Task: estimate the ωB97M-V/C-PCM//B3LYP-D4 result for aqueous Si-Ge scission with F⁻ as the etching species (SiH2(GeH3)-GeH3 cluster for SiGe) (etchant at 1 mol/L, no additional explicit waters, associative path) (remark: this method missed its lab check; no saddle was found, so a constrained structure stands in for it; with so few waters the separated reactants lie too high, so the etchant seems too reactive).
Answer: first transition-state free energy referenced to the reactants at infinite separation (silicon–fluorine bond formation, 25 °C) 21.7 kJ/mol and ΔG(isolated reactants → transition state 2) for cleavage of the Si–Ge bond at 25 °C -10.2 kJ/mol

Task: estimate the ωB97M-V/C-PCM//B3LYP-D4 result for the H3O⁺-assisted cleavage of the Si-Si bond in the silicon model cluster SiH2F-SiH3 by HF in water (3 additional explicit water molecules, 1 M preassociated etchant, associative pathway) (remark: this method missed its lab check; in ωB97M-V/SMD it lies below a neighboring minimum, so is no barrier from that side).
Answer: G_rel of the Si–F bond-forming, H-transfer transition state TS1 (25 °C, zero at separated reactants) 58.6 kJ/mol

Q: What does ωB97M-V/C-PCM//B3LYP-D4 give for aqueous peracetic acid with HF oxidizing the Ge-Ge bond of the germanium model cluster GeH(GeH3)(OH)-GeH3 (nonconcerted oxidation, 3 additional explicit H₂O, 1 M preformed etchant complex) (remark: this method missed its lab check; the vibrations don't confirm a saddle)?
A: The G_rel of the Ge–O bond-forming, H-transfer transition state TS1 (25 °C, zero at separated reactants) is 58.5 kJ/mol.

Q: What does DLPNO-CCSD(T)/CBS//B3LYP-D4 plus ωB97M-V/SMD solvation give for the aqueous reaction in which a water molecule, assisted by NH3, cleaves the Si-H bond of SiF3-H (1 M etchant, 3 more waters treated explicitly, associative channel) (remark: this method missed its lab check; no saddle was found, so a constrained structure stands in for it; in ωB97M-V/SMD it lies below a neighboring minimum, so is no barrier from that side)?
A: The free energy of TS1 with respect to the isolated reactants at 25 °C (Si–O formation with 2 H transfers) is 34.9 kJ/mol.

Q: What does ωB97M-V/C-PCM//B3LYP-D4 give for water-induced Si–O bond scission of Si(OH)3-OH in aqueous medium (associative pathway in pure water, 2 extra explicit H2O) (remark: this method missed its lab check; in ωB97M-V/SMD it lies below a neighboring minimum, so is no barrier from that side)?
A: The free energy of TS1 with respect to the isolated reactants at 25 °C (Si–O formation with 2 H transfers) is 103.4 kJ/mol and the ΔG_TS2 (Si-O breaking + 2 H transfers, T = 25 °C, relative to the free reactants) is 103.9 kJ/mol.

Q: What does ωB97M-V/C-PCM//B3LYP-D4 give for the aqueous cleavage of the Ge-O bond of Ge(OH)3-OGe(OH)3 (a cluster model of GeO2) by water (1 further explicit water, in pure water, associative path) (remark: this method missed its lab check; in ωB97M-V/SMD it lies below a neighboring minimum, so is no barrier from that side)?
A: The first transition-state free energy referenced to the reactants at infinite separation (germanium–oxygen bond formation, 25 °C) is 21.9 kJ/mol.

Task: estimate the ωB97M-V/SMD//B3LYP-D4 result for the aqueous cleavage of the Si-Si bond of SiF3-SiH3 (a cluster model of silicon) by OH⁻ with N(CH3)4⁺ (3 further explicit waters, etchant at 1 mol/L, its parts already together, associative path) (remark: this method missed its lab check; no saddle was found, so a constrained structure stands in for it).
Answer: G_rel of the Si–O bond-forming, H-transfer transition state TS1 (25 °C, zero at separated reactants) 33.0 kJ/mol

Task: estimate the DLPNO-CCSD(T)/CBS//B3LYP-D4 plus ωB97M-V/SMD solvation result for the breaking of the silicon-silicon bond in SiF3-SiH(SiH3)2 (a molecular model of silicon) by the F⁻ ion in water (1 M etchant, 3 more waters treated explicitly, associative channel) (remark: this method missed its lab check; no saddle was found, so a constrained structure stands in for it).
Answer: first transition-state free energy referenced to the reactants at infinite separation (silicon–fluorine bond formation, 25 °C) 33.1 kJ/mol

Q: What does ωB97M-V/C-PCM//B3LYP-D4 give for aqueous-phase Hf–O bond scission via O-attack of NH2OH on the HfO2 model cluster Hf(OH)3-OHf(OH)3 (plus 3 explicit H2O, etchant conc. 1 M, route beginning with attachment of the incoming group to the metal) (remark: this method missed its lab check; includes the metal's uptake of water; the metal may hold too few waters; forms with a further bridge, which can be much lower, were left out)?
A: The first transition-state free energy referenced to the reactants at infinite separation (hafnium–oxygen bond formation, 25 °C) is -102.0 kJ/mol, the intermediate free energy referenced to the free reactants (bond not yet broken, entering group other than water bonded to the metal, 25 °C) is -162.7 kJ/mol, the ΔG(isolated reactants → transition state 2) for cleavage of the Hf–O bond at 25 °C is -98.1 kJ/mol and the ΔG of the product complex vs. separated reactants (25 °C) is -131.1 kJ/mol.

Q: What does ωB97M-V/SMD//B3LYP-D4 give for the aqueous oxidation of the Al-P bond of Al(OH)2(H2O)-PH2 (a cluster model of AlP) by Br2 (3 further explicit waters, etchant at 1 mol/L, multistep oxidation) (remark: this method missed its lab check; no saddle was found, so a constrained structure stands in for it; in ωB97M-V/SMD it lies below a neighboring minimum, so is no barrier from that side; includes the metal's uptake of water; the metal may hold too few waters)?
A: The first transition-state Gibbs energy relative to separated reactants for P–Br formation and Br–Br dissociation at 25 °C is 3.3 kJ/mol and the ΔG(isolated reactants → transition state 2) for cleavage of the Al–P bond at 25 °C is -199.9 kJ/mol.

Task: estimate the ωB97M-V/SMD//B3LYP-D4 result for the aqueous-phase oxidation of Si(SiH3)F2-SiH3 (a model cluster for silicon) by HO2⁻ at the Si-Si bond (multistep oxidation in 1 M etchant with 4 extra explicit solvent waters) (remark: this method missed its lab check; no saddle was found, so a constrained structure stands in for it; in ωB97M-V/SMD it lies below a neighboring minimum, so is no barrier from that side).
Answer: first transition-state free energy referenced to the reactants at infinite separation (silicon–oxygen bond formation, 25 °C) 16.5 kJ/mol

Q: What does r2SCAN-D4/SMD//B3LYP-D4 give for the aqueous reaction SiF3-N(SiH3)2 + OH⁻ (Si–N scission, SiN_x cluster model) (1 M etchant, 6 more waters treated explicitly, associative channel) (remark: this method missed its lab check; no saddle was found, so a constrained structure stands in for it)?
A: The free energy of TS1 with respect to the isolated reactants at 25 °C (Si–O formation with 2 H transfers) is 31.7 kJ/mol.

Q: What does ωB97M-V/SMD//B3LYP-D4 give for acid hydrolysis of the Si–C bond in the low-k organosilicate cluster model Si(OH)3-CH3 by aqueous H3O⁺ (reactants plus 4 explicit H2O, etchant conc. 1 M, dissociative mechanism) (remark: this method missed its lab check; a structure keeps a stray imaginary mode; probably too high, as the hydronium must stay beside the bond)?
A: The Gibbs energy of the first transition state relative to the separated reactants (Si-C breaks and H transfer, 25 °C) is 167.6 kJ/mol.

Q: What does ωB97M-V/SMD//B3LYP-D4 give for the aqueous cleavage of the Ge-Si bond of GeH2(SiH3)-SiH3 (a cluster model of SiGe) by F⁻ (6 further explicit waters, etchant at 1 mol/L, direct path with no adduct) (remark: this method missed its lab check; no saddle was found, so a constrained structure stands in for it)?
A: The free energy ΔG at 25 °C of the first activated complex, in which Ge-F forms as Ge-Si breaks, taking the separated reactants as zero is 158.8 kJ/mol and the ΔG(separated reactants → transition state 2) for forming the Ge–O bond at 25 °C is 161.0 kJ/mol.